{"formula": "CH3CH2OH* dissociation to CH3CHOH* + H* on CH2CHCHCH2/Ru(0001) with 2.0 CH2CHCHCH2 species/nm²", "case": "lateral cell area: 1.02 nm²", "xc": "r²SCAN+rVV10//rev-vdW-DF2", "remark": "the same calculation in rev-vdW-DF2 missed its lab check on clean surfaces' barriers; it binds differently on the clean surface", "energy of the transition state less that on the clean surface, both relative to the gas [eV]": 0.35}
{"formula": "nitrogen-on-oxygen substitutional defect in InGaZnO4 (amorphous)", "case": "O site, pre-substitution d(O–Ga) = 1.92 Å, d(O–Zn) = 2.00 Å, d(O–Ga) = 2.11 Å, d(O–In) = 2.25 Å", "xc": "HISS", "remark": "a learned potential made the glass; not checked against measurements, and a related check on crystals missed; a single hole may be bound too weakly; one site in one model", "transition level below conduction band (+1/0) [eV]": 0.98, "transition level above valence band (+1/0) [eV]": 2.33}
{"formula": "amorphous SiO2 with 4.1 OH per nm²", "case": "band of the Si-O stretch of OH bonded to Si (one mode per cell) at the reacting site after the step O-H* + SiMe3Cl → O-SiMe2Cl* + CH4, 1.5 nm² cell", "xc": "DFT-PBEsol", "remark": "one small patch, and a learned potential made the glass; the product may have lower forms", "mean length of the stretching bonds [Å]": 1.638}
{"formula": "3C-SiC", "sg": "F-43m, cubic", "case": "point defect W_Si, 3C polytype, charge +1, spin 1/2, about D2d symmetry, nucleus: W with 4 C at 1.99 Å, part of the defect and with the most spin", "xc": "DFT-HSE06", "remark": "transition-metal guests' couplings missed their lab check; much of the isotropic part may be the PAW potential's error; the PAW potential made test molecules' isotropic parts too large; the orbital term is left out, and may be large; the isotropic part lacks core polarization; in a test radical the isotropic part was over 25% off the all-electron value", "principal ¹⁸³W hyperfine value (smallest in size) [MHz]": -64.8, "principal ¹⁸³W hyperfine value (middle in size) [MHz]": -64.8, "principal ¹⁸³W hyperfine value (largest in size) [MHz]": -143}
{"formula": "amorphous mixed oxide of indium, gallium and zinc in the atomic proportions 2:1:2", "case": "Zn atom (neighbours O at 1.88, 1.92, 2.00 and 2.06 Å; nearest metal Zn at 3.00 Å; 3.07 Å from the defect) at interstitial H (charge +1; as a hydroxyl; nearest metals Zn at 2.3 Å, Ga at 2.5 Å, Zn at 2.5 Å, In at 2.7 Å and Ga at 2.9 Å)", "xc": "HSE06 on r²SCAN geometries", "remark": "such values missed their lab check; a learned potential made the glass", "quadrupole coupling C_Q of ⁶⁷Zn [MHz]": -25.9, "field-gradient asymmetry η": 0.67}
{"formula": "dimerized Si(100)-(2×1), θ(H) = 1 ML, one H on every dimer atom", "case": "reaction Si-H* + Cu(dmap)2 → Si-Cu(dmap)* + Hdmap (ligand exchange on a hydrogen-ended surface; dmap = 1-dimethylamino-2-propoxo), lateral cell area of 1.18 nm²", "xc": "r²SCAN+rVV10", "remark": "not checked against measurements", "adsorption energy before reaction (negative if bound) [eV]": -0.66, "reaction energy (from the separated reactants to the separated products) [eV]": 0.42, "reaction energy (from the separated reactants to the separated products, at the best site found) [eV]": 0.07, "reaction energy (from the separated reactants to the adsorbed products, before desorption) [eV]": -0.69, "desorption energy of the gaseous product [eV]": 1.11}
{"formula": "α-Al2O3", "sg": "R-3c", "case": "C on O's site next to Ge on Al's site, charge +1, spin 1, about C1 symmetry, nucleus: O with 4 Al at 1.86 to 2.00 Å, 2.65 Å from the atom with the most spin", "xc": "r²SCAN on HSE06 geometries", "quadrupole coupling eQVzz/h of ¹⁷O [MHz]": 1.95, "net spin on the atom (in its Voronoi cell) [electrons]": 0.058}
{"formula": "W(110)–monoclinic HfO2(010)–W(110) junction with O added at an areal density of 5.6 nm⁻²", "case": "added Si atom (bonded to 3 O at 1.64 to 1.73 Å and 1 W at 2.68 Å; 2.0 Å into the monoclinic HfO2(010) from the electrode's outer plane) at Si on Hf's site (2.0 Å into the monoclinic HfO2(010) from the electrode's outer plane) in a stack", "xc": "r²SCAN ΔSCF", "remark": "atoms' shifts narrowly missed their lab check; one small model of the interface; includes a wider rearrangement of the stack; the oxide's binding energies are probably too high", "core-level Si 2p binding energy (from the Fermi level, calibrated to one measured line) [eV]": 101.53}